HSE06 gives B2N2Se (P2) a calculated band-gap energy of 2.35 eV.
r²SCAN predicts that ScPtAl2 (P4/mmm) has a volume of 16.8 Å³ per atom.
r²SCAN predicts that the (10-17) surface plane of rhombohedral Mn2Cu3Ga intermetallic (R-3m) has a γ_surf of 1.82 J m-2.
r2SCAN+U predicts that Ni3Sc2O6 (C2/m) has a magnetization M of 0.00 μB per atom.
r²SCAN gives the (110) surface plane of orthorhombic WB4 (tungsten boride) (Immm) a γ_surf of 2.13 J m-2.
r2SCAN+U predicts that Zn3VO5 (Pca21) (remark: the magnetic order is undecided) has a maximum on-site magnetic moment of 0.82 Bohr magnetons, a μ_0M_s of 0.11 T and a min(E_non-FM) − E_FM of 0.0 meV per magnetic atom.
r²SCAN predicts that monoclinic Ag2ZnRuO4 (silver zinc ruthenium oxide) (C2/c) has a ΔH_f of -0.91 eV atom⁻¹.
r2SCAN+U predicts that SrTiO2 (I4/mmm) has a calculated band-gap energy of 0.00 eV.
r²SCAN gives monoclinic Au2GaSi2 (gold gallium silicide) (P2_1/m) a density ρ of 8.93 g/cm3, an energy relative to competing phases of 10 meV/atom, a cohesive energy (E_coh) of 3.89 eV atom⁻¹ and a total density of states (TDOS) at E_F of 0.25 per eV per atom.
r2SCAN+U gives orthorhombic Y3TiO6 (yttrium titanium oxide) (Cmmm) a density ρ of 3.98 g/cm3 and an energy relative to competing phases of 288 meV/atom.
HSE06 predicts that rhombohedral NaRuO3 (sodium ruthenium oxide) (R-3c) has a calculated direct gap E_g^dir of 1.80 eV.
r2SCAN+rVV10 gives Bi2SnS5 (R-3m) a volume of 24.9 Å³ per atom.
PBEsol predicts that triclinic Sc3CrN (scandium chromium nitride) (P-1) has a volume of 16.5 Å³ per atom.
r2SCAN+rVV10 gives the (331) surface plane of full-Heusler Co2FeSi a γ_surf of 2.91 J m-2.
r²SCAN gives triclinic CsK4BaMg8Ga8(NO)F48·2H2O (P1) a ΔH_f of -3.06 eV atom⁻¹.
r2SCAN+U gives MnFeV2O6 (P1) a ΔH_f of -2.21 eV atom⁻¹.
r²SCAN predicts that monoclinic AlSi3N5 (P2_1/m) has a ΔH_f of -1.30 eV atom⁻¹.
r2SCAN+rVV10 predicts that monoclinic Mg2Sc2Te5 (magnesium scandium telluride) (C2/m) has a ΔH_f of -1.22 eV atom⁻¹.
r²SCAN gives orthorhombic BaCoN (barium cobalt nitride) (Pnma) a bulk modulus B of 57 GPa.
r²SCAN gives FeGeSi (Cmce) a magnetization M of 0.00 μB per atom.
PBEsol+DMFT at 600 K, paramagnetic predicts that VSiO3 (C2/c) (double counting: following, bands: pbesol, kelvin: 600) has a paramagnetic DMFT band gap of 2.8 eV, a largest long-lived local moment along one axis in paramagnetic DMFT of 2.95 Bohr magnetons and a highest DMFT-calculated instantaneous local moment along the quantization axis of 3.01 Bohr magnetons.
r2SCAN+rVV10 gives monoclinic ordered In0.5Ga1.5Se3 (Pc) a volume of 25.6 Å³ per atom.
r²SCAN gives Ga2Ge (Pmna) (no spin) a density ρ of 5.68 g/cm3, a cohesive energy (E_coh) of 3.13 eV atom⁻¹ and a total density of states (TDOS) at E_F of 0.22 per eV per atom.
r²SCAN gives tetragonal YScV2Ge2 (yttrium scandium vanadium germanide) (I4mm) a calculated band-gap energy of 0.00 eV.
r²SCAN predicts that tetragonal Pt2NiIn intermetallic (P4/mmm) has a maximum on-site magnetic moment of 0.71 Bohr magnetons, a μ_0M_s of 0.16 T, a magnitude of the spin polarization at the Fermi level of 54 % and a min(E_non-FM) − E_FM of 7 meV per magnetic atom.
PBEsol+DMFT at 600 K gives cubic TaTc3O12 (tantalum technetium oxide) (Im-3m) a magnetic-ion contribution to the states at the poorer edge of the DMFT gap (0 if there is no gap or a wide band sets it) of 0.00 %.
r²SCAN predicts that TiVSi4 (Amm2) has a ΔH_f of -0.40 eV atom⁻¹.
r2SCAN+U predicts that CaCu3HfTc3O12 (R-3) has a density ρ of 6.87 g/cm3 and an energy relative to competing phases of 23 meV/atom.
r2SCAN+U predicts that tetragonal Sr3Cr2O6 (strontium chromium oxide) (I4/mmm) has a volume of 13.7 Å³ per atom.
r2SCAN, by a search for non-collinear orders gives tetragonal Mn3RhH (manganese rhodium hydride) (P-4m2) a M_tot (noncollinear) of 0.00 μB per formula unit.
r²SCAN predicts that monoclinic Sr2TiSiO6 (P2_1/m) (no spin) has a density ρ of 4.50 g/cm3 and a cohesive energy (E_coh) of 6.27 eV atom⁻¹.
r²SCAN gives triclinic MgNpRuO6 (magnesium neptunium ruthenium oxide) (P-1) (remark: the magnetic order is undecided) a magnetization M of 0.07 μB per atom.